Formula	Space group	Case	Method	Remark	Result
free-standing (111) slab of polar orthorhombic (Pca21) HfO₂ with 6 cation layers	-	c-polarized, +P face with 1 extra OH⁻ and −P face with 1 extra H⁺, doped 2 Gd for Hf with 1 O vacancy per 45 Å² cell, dopants central	r2SCAN on r2SCAN+rVV10 geometries	not checked against measurements; the doped film is only metastable	solution energy (taking up bixbyite Gd2O3 and giving off monoclinic HfO2) 0.294 eV per Gd
reaction Si2Cl6* → SiCl2SiCl3* + Cl* on Ni-terminated δ-Ni2Si(100) (axes b < a < c) precovered with 3.8 Cl per nm²	-	slab area 1.05 × 10⁻¹⁴ cm² per cell	optB88-vdW//rev-vdW-DF2	the same calculation in rev-vdW-DF2 missed its lab check on clean surfaces' barriers; the layer rearranges into a higher form than its reference, and a lower one may exist; any barrier to entering the layer is left out; DFT didn't follow the whole path	energy of the transition state relative to the gas-phase reactant -0.81 eV
reaction Mo((CH3)3CN)2(N(CH3)2)2* → Mo((CH3)3CN)2(CH3NCH2)(N(CH3)2)* + H* on Si-terminated tetragonal MoSi2(112) precovered with 3.6 I per nm²	-	slab area 1.65 × 10⁻¹⁴ cm² per cell	harmonic transition-state theory on rev-vdW-DF2	this method missed its lab check on clean surfaces' barriers; any barrier to entering the layer is left out; may be too fast, as any rise to the separated fragments isn't counted	log10 of the reaction probability per collision from the gas (300 °C, if the layer doesn't block it) -2.3
Ga₂O₃ with an amorphous structure	-	O atom (bonded to 3 Ga; 3.19 Å from the defect) at interstitial H (charge -1; as a hydroxyl; nearest metals Ga at 2.4 Å, Ga at 2.4 Å, Ga at 2.9 Å, Ga at 3.3 Å and Ga at 3.4 Å)	r2SCAN	not checked against measurements; a learned potential made the glass; metals trap two of the electrons; includes a lasting rearrangement of the glass; without the cell's charged background, about 0.2 eV higher per unit of positive charge; with the core hole its sign may differ	initial-state O 1s binding-energy shift (relative to its element's mean in the defect-free film) 0.36 eV; initial-state O 1s binding-energy shift (relative to the same atom without the defect) 0.28 eV
hydroxylated (001) face of monoclinic-phase ZrO₂ bearing 7.5 bridging OH groups per square nanometer	-	Si atom (in C3H9Si; bonded to 3 C, and to O of the surface) of the adsorbed product of the step O-H* + SiMe3(NMe2) → O-SiMe3* + HNMe2, adsorbate coverage of 0.93 per nm²	PBEsol ΔSCF on r2SCAN+rVV10 geometries	its lab check passed, but had no case like this; the product may have lower forms	core-level Si 2p3/2 binding energy (from the vacuum level of the adsorbate-free surface, calibrated to one measured line) 105.43 eV
O vacancy next to 2 substitutional N on 2 neighboring O sites, near the interface of amorphous HfO₂ on amorphous In₂O₃	-	d_int = 1.0 Å (in a-HfO₂, from interface #1)	HSE06	one site in one model; involves a charge at which two N have bonded as N2 or its anion; the defect moves or rebonds away from this site	net spin moment (charge state +2) 0.00 μB
tetragonal rutile tin dioxide	-	In_Sn–In_Sn center, charge +1, spin 3/2, about C1 symmetry, nucleus: Sn with 6 O at 2.01 to 2.16 Å, 5.17 Å from the atom with the most spin	DD-PBE0 on HSE06 geometries	a lower, rearranged state exists; a state with opposed spins is lower; the ground state is unsure; the isotropic part lacks core polarization	isotropic ¹¹⁹Sn hyperfine coupling a 39.7 MHz; axial ¹¹⁹Sn hyperfine coupling b (A∥ = a + 2b) 1.91 MHz
amorphous indium-gallium oxide (2:1 In:Ga)	-	In atom (bonded to 5 O; 2.82 Å from the defect) at an O vacancy (charge +2; the missing O was bonded to 4 In; nearest metals In at 2.3 Å, In at 2.4 Å, In at 2.5 Å, In at 2.8 Å and In at 3.0 Å)	HSE06 on r2SCAN geometries	such values missed their lab check, which had only other elements; a learned potential made the glass	quadrupole coupling C_Q of ¹¹⁵In 332 MHz
one oxygen atom introduced into the amorphous Ti₃₅Si₂₂N₄₃ structure	-	in one cell, at the most stable site, with nearby atoms Si 1.63, Ti 2.02, Ti 2.14 Å away	r2SCAN	a most stable site has a host atom moved to another place, and a lower one may have been missed; a learned potential made the glass	vibrational frequency of O in the fixed host (lowest of three modes) 266 cm⁻¹; vibrational frequency of O in the fixed host (middle of three modes) 362 cm⁻¹; vibrational frequency of O in the fixed host (highest of three modes) 814 cm⁻¹
Si diffusion along the coincidence interface of Ir(111) with Si-terminated 3C-SiC(111)	-	periodic interface cell with 4:3 surface cells, 30° between the lattices, SiC strain 1.9% × 1.9%	PBEsol	the same calculation in r2SCAN missed its lab check; an idealized interface	activation energy including any defect formation (along [-101]) 3.55 eV; activation energy including any defect formation (along [1-21]) 3.55 eV; activation energy in the easiest direction minus the bulk's -0.06 eV; activation energy in the easiest direction minus the bulk's, plus the segregation energy -0.54 eV
the gas-phase dissociation Ni(NMe2)⁺ → Ni + NMe2⁺ (rearranged)	-	-	ωB97M-V//ωB97X-D3(BJ)	not checked against measurements; the double hybrid and the other functionals disagree	dissociation energy at 0 K 1.30 eV
adsorbate-free Ir(111) surface	-	ordered monolayer of the phosphonic acid C11H26NO3P (R-PO(OH)2 → RPO3H* + ½ H2, R = 11-aminoundecyl), surface density 3.93 molecules per nm², 1 in each cell	rev-vdW-DF2	not checked against measurements	work function of the uncoated surface 5.78 eV
shorted metal-ferroelectric-metal structure of Pca2_1 Hf₀.₅Zr₀.₅O₂(001) with N-terminated TiN(111) as top and bottom electrodes	-	single-domain ordered-alloy slab with 8 cation planes, rock-salt-structured TiN strained to match it, abrupt contacts, P = 0 for cubic fluorite	TASK on r2SCAN+rVV10 geometries	the same calculation in HSE06 missed its lab check; an electrode reconstructed	electron barrier (interface that the polarization points away from) 3.18 eV; electron barrier (interface that the polarization points toward) 4.78 eV; hole barrier (interface that the polarization points away from) 2.20 eV; hole barrier (interface that the polarization points toward) 0.61 eV
amorphous In-Ga-Zn-O (In:Ga:Zn = 1:1:4)	-	O atom (bonded to 1 Ga and 3 Zn; 2.87 Å from the defect) at an O vacancy (charge 0; the missing O was bonded to 2 Ga and 2 Zn; nearest metals Ga at 1.5 Å, Ga at 1.6 Å, Zn at 2.5 Å, Zn at 2.8 Å and Zn at 3.3 Å)	LAK on r2SCAN geometries	such values missed their lab check; a learned potential made the glass; includes a lasting rearrangement of the glass	quadrupole coupling C_Q of ¹⁷O 1.13 MHz
the reaction CH3CO* → CH2CO* + H* on Al/Ru-terminated RuAl(110)	-	-	rev-vdW-DF2	not checked against measurements	reaction energy (each species adsorbed separately) 0.02 eV
amorphous In-Ga-Zn-O (In:Ga:Zn = 3:2:1)	-	O atom (bonded to 1 In, 1 Ga and 1 Zn; 3.57 Å from the defect) at interstitial H (charge +1; as a hydroxyl; nearest metals In at 2.5 Å, Zn at 2.5 Å, Zn at 2.8 Å, In at 2.9 Å and In at 3.0 Å)	r2SCAN	such values missed their lab check; a learned potential made the glass	quadrupole coupling C_Q of ¹⁷O 5.76 MHz; field-gradient asymmetry η 0.12
isolated Al atom adsorbed on graphene at +3% biaxial strain	-	-	transition-state theory on rev-vdW-DF2 with r2SCAN+rVV10's prefactor	the same calculation in r2SCAN+rVV10 missed its lab check on barriers; only a scale, as the barrier is under 3 kT	rate per path of hopping in the easiest direction (100 °C) 1e+11 s⁻¹; rate per path of hopping in the easiest direction (250 °C) 2.4e+11 s⁻¹; rate per path of hopping in the easiest direction (400 °C) 3.9e+11 s⁻¹
nitrogen substituted for oxygen at the head-to-tail 90° (101) domain boundary in tetragonal PbTiO₃	-	-1 charge state, defect on the (0.5, 0.5, 0) site of the nonpolar parent phase's unit cell, one defect for every 89 Å² of wall	r2SCAN+rVV10	not checked against measurements; a lower bound	barrier for the same area of wall without the defect 0.043 eV
4H-SiC (P63mc) with O on 2.78% of the Si sites (1.3×10²¹ cm⁻³)	-	periodic array of neutral dopants, site beside 4 C (hexagonal), at the undoped r2SCAN lattice, site symmetry m, no spin-orbit coupling	TASK on r2SCAN geometries	not checked against measurements; another form is close in energy, and other methods may prefer it	theoretical mean energy of the second-lowest minority-spin impurity band in the gap (above the valence band edge) 2.60 eV; theoretical bottom of the second-lowest minority-spin impurity band in the gap (above the valence band edge) 2.32 eV; theoretical top of the second-lowest minority-spin impurity band in the gap (above the valence band edge) 2.98 eV; filling of the second-lowest minority-spin impurity band in the gap 0.0 %; share on O of the second-lowest minority-spin impurity band in the gap 11 %; share on O's neighbors of the second-lowest minority-spin impurity band in the gap 51 %
zinc-blende silicon carbide	-	Au_Si center, spin state with total moment 3 μB for defect charge 0 and 2 μB for defect charge -1	r2SCAN + one-dimensional multiphonon theory with HSE06 coupling	the spin is unsure; from an extrapolated curve; other routes probably dominate; such values missed their lab check badly, and real capture can be far faster	direct multiphonon capture cross-section at 300 K (hole capture at charge -1) 3.9e-21 cm²
Ca-W co-doped Pbcn HfO₂ (6.25 cat.% Ca, 6.25 cat.% W)	-	zero external stress, random alloy modelled by one Hf₂₈Ca₂W₂O₆₄ SQS	HSE06 on r2SCAN+rVV10 geometries	not checked against measurements	energy relative to the polar Pca21 phase -20.1 meV per formula unit
baddeleyite-type hafnium oxide	-	C_O–Sc_Hf center, most stable geometry for each charge state	HSE06	the spin is unsure; its two charges lie on unlike sites or axes; not checked against measurements	transition level above valence band (+2/+1) 3.08 eV; pressure coefficient of the transition level's height above the valence band (+2/+1) 13 meV/GPa; pressure coefficient of the transition level's depth below the conduction band (+2/+1) -13 meV/GPa
tetragonal tungsten disilicide	I4/mmm, #139	unsupported (110) film with a thickness of 1.14 nm, made, 5 atomic planes, ordered array of 5.6 F adatoms per nm² on the upper surface, at 300 K, current flow in the [11̄1̄] direction	PBEsol on rescaled r2SCAN geometries	not checked against measurements; functionals differ widely on its moments	ballistic conductance per width 7.23 G₀/nm; ballistic conductance per cross-sectional area 0.494 ×10¹⁵ S/m²; ratio to the bulk's ballistic conductance per area 2.94; ratio to the bulk's conductivity (at the same constant relaxation time) 1.40; ratio to the clean film's ballistic conductance (along the same crystal direction) 1.10
TS of the protolysis GeH₄(g) + CH₃SH(g) → GeH₃SCH₃(g) + H₂(g)	-	singlet PES	ωB97X-D3(BJ)	-	magnitude of the imaginary frequency 1650 cm-1; Ge-H distance (additional bond between the two reactants) 2.08 Å; Ge-H Mayer bond order (additional bond between the two reactants) 0.12; total Hirshfeld charge on the first reactant's atoms 0.02 e